DFT results

[r2SCAN] ZrCoZn [P-62m]: c11 = 183.3 GPa, c12 = 132.6 GPa, c13 = 137.3 GPa, c33 = 159.0 GPa, c44 = 73.85 GPa, Poisson's ratio (Voigt–Reuss–Hill average) = 0.390
[PBEsol] ordered Ta0.2Nb1.8C [P3m1], Si at the C position (site 5 of 5), 20% Si-doped: near-Fermi-level density of states (DOS, window half-width ≈ 0.4 eV) = 0.569 states/eV per atom
[HSE06+D3(BJ)] Hf2ZrV2Se10 [C2/m], freestanding sheet, 2-layer-thick film: calculated electronic band gap = 0.00 eV
[HSE06] YPo [Fm-3m], (10-10) slab, 5.1 Å thick film (remark: doubtful: it includes the strain energy of another functional's geometry): surface energy per unit area = 0.26 J/m²
[mBEEF] Y2IrNi [Fm-3m], neutral Ni vacancy, 32-atom host supercell, chemical potentials taken from the elemental phases (remark: doubtful: it includes the strain energy of another functional's geometry): E_f = 0.21 eV
[HSE06] ordered In0.6Ga0.4P0.2Sb0.8 [Imm2], (100) slab, 4.4 Å thick film: IP = 5.05 eV
[BLYP] In3Ga2AlN3As3 [Cm] (remark: doubtful: it includes the strain energy of another functional's geometry): formation energy referenced to the P31m phases of Ga5AlN3As3 and In5AlN3As3 = -75.63 meV atom⁻¹
[r2SCAN] Ti2Pt2InSb [I-42d], neutral antisite Ti on the Pt sublattice, supercell of 24 atoms: net spin magnetization integrated over the cell = 4.02 μB, largest atomic spin magnetic moment = 1.305 μB
[r²SCAN+rVV10] spinel Ni2GeO4, Co at the Ge position, substituted fraction x = 1/8 (remark: doubtful: the run may have ended in a false, metastable or unconverged electronic or spin state): net spin magnetization integrated over the cell = 33 μB, largest atomic spin magnetic moment = 2.143 μB
[LDA] ordered SnS0.5Se1.5 [R-3m], freestanding sheet, 2-layer-thick film: conduction band minimum below the vacuum level = 5.58 eV
[r2SCAN] In2Al5As7 [Cm], neutral Al vacancy (site 5 of 5), supercell of 42 atoms: average outward displacement of the defect's nearest neighbors = -0.168 angstrom, maximum displacement of a host atom from its unrelaxed position = 0.422 angstrom
[HSE06] TiPd9Al2 [P4/mmm], neutral Pd vacancy (site 2 of 4), 48-atom cell, from the pure elements (remark: doubtful: it includes the strain energy of another functional's geometry): E_f = 1.28 eV
[HSE06] TaW3, (010) film, about 9 Å thick ({110} on the underlying cubic axes), with Mo for the outermost Ta: work function φ = 4.80 eV
[r²SCAN+SOC] La2RhSe [R-3m], (11-20) slab, 8.2 Å thick film (remark: doubtful: it includes the strain energy of another functional's geometry): surface energy per unit area = 0.96 J/m²
[HSE06+D3(BJ)] Hf2ZrSnS8 [C2/m]: electron effective mass = 0.54 m_0
[HSE06] alpha-SrSiO3 [C2/c], Co at the Si position (site 2 of 2), substituted fraction x = 1/6: calculated energy gap between occupied and unoccupied states = 2.575 eV, net spin magnetization integrated over the cell = 3 μB, largest atomic spin magnetic moment = 2.170 μB
[r2SCAN] Ta3WMo [C2/m], (010) slab, 9.1 Å thick film: near-Fermi-level density of states (DOS, window half-width ≈ 0.2 eV) = 0.753 states/eV per atom
[r2SCAN] Hf4CN [I41md], (110) slab, 10.7 Å thick film: nearest-neighbor distance averaged over all atoms = 2.206 angstrom, height difference between the highest and lowest nuclei in the film = 9.709 angstrom, shortest nearest-neighbor distance = 2.088 angstrom
[PBEsol] Fe4Ni5 [Immm], (010) surface, 8.8 Å film (remark: doubtful: a label or description may not fit the structure that was computed): net spin moment = 1.62 μB per atom
[PBEsol] Mg2RuGa [P63/mmc]: near-Fermi-level density of states (DOS, window half-width ≈ 0.4 eV) = 0.529 states/eV per atom
[HSE06] Y3Sc7 [C2/m], (010) slab, 7.0 Å thick film (remark: doubtful: it includes the strain energy of another functional's geometry): surface energy per unit area = 1.08 J/m²
[r²SCAN+D3(BJ)] Hf5S6Se4 [C2/m], Sb substituting for Se (site 1 of 2), 1 in 12: substitution energy = 3.03 eV
[PET-OMAD-S (machine-learned potential)] Rb2MgClBr3 [Immm]: formation enthalpy = -1.83 eV atom⁻¹
[PBEsol] Pt2B [Fddd], neutral Pt vacancy, supercell of 24 atoms: near-Fermi-level density of states (DOS, window half-width ≈ 0.4 eV) = 0.295 states/eV per atom
[DD-r²SCANH] monoclinic AlNbO4 [C2/m], Cd substituting for Nb, 25% Cd (remark: doubtful): calculated max. energy gap near E_F = 3.373 eV
[PBEsol] Pd3AgHg3 [C2/m] (remark: doubtful: the cell and its end members may not have kept one structure): formation energy referenced to the Immm phases of Pd3Ag4 and Pd3Hg4 = -41.77 meV atom⁻¹
[MGGAC] Ta2CrSe6 [C2/m]: calculated electronic band gap = 0.00 eV
[PBEsol] Cs2PuCl6 [P-3m1], S substituting for Cl, 1 in 18: substitution energy = 2.25 eV
[TASK] LiInF3, film, in (001) orientation,, film thickness ~13 Å, plane indexed on the ordered lattice, Tl replacing the outermost In atoms: calculated electronic band gap = 0.00 eV
[r²SCAN+D3(BJ)] TiSe2O6 [R3], vanadium at the Ti position, substituted fraction x = 1/4 (remark: doubtful): unit-cell parameter c = 18.32 angstrom
[HSE06] ordered Cd0.5Zn0.5Se0.5Te0.5 [R3m], P at the Se position, 14.3% P-doped: calculated max. energy gap near E_F = 0.917 eV, calculated energy gap between occupied and unoccupied states = 0.000 eV
[r2SCAN] Rb2O, film, in (10-10) orientation,, approximately 14 Å thick, with Na on the outermost Rb sites: calculated electronic band gap = 0.46 eV